Simulation summary

Compound, Space group, System, Theory, Result, experiment
SrCaGa2, Amm2, -, PET-OMat-S (machine-learned potential), bulk modulus B0 30 GPa, -
MgTi3O6, -, "(11-20) film, about 8 Å thick (on the ordered crystal's own axes), with C for the outermost O", HISS, E_vac − E_CBM 4.33 eV, -
wurtzite-stannite copper zinc germanium sulfide, -, "silicon on the sulfur site (Si_{S}) (site 1 of 3), 1-in-16 replacement", RS-DDH, computed largest Eg near the Fermi energy 1.097 eV; computed occupied-unoccupied gap 1.097 eV, "undoped Cu2ZnGeS4 (orthorhombic, Pmn21): band gap 2.2 eV"
zirconium sulfide (Zr₅S₂), "C2/c, monoclinic", -, r2SCAN, density of states within about 0.4 eV of the Fermi energy 0.642 states/eV per atom, -